Simulation summary

Nb3Te4 (P63/m) | vdW-DF2 | DOS within ~0.4 eV of EF: 0.471 states/eV per atom